At the GGA-PBEsol level, cubic MgTi$_{2}$O$_{4}$ ((110)-plane biaxial strain: +1%) shows an atomic volume of 10.8 Å^3/atom.
At the r²SCAN level, Al3 As1 P1 Sb1 (No. 8) (external pressure of 1 GPa) shows an atomic volume of 23.7 Å^3/atom.
According to r2SCAN+SOC, D019 yttrium trialuminide has an atomic volume of 19.6 Å^3/atom.
At the PET-OMAD-S (machine-learned potential) level, Ag1 Pt1 (No. 187) shows an atomic volume of 15.7 Å^3/atom.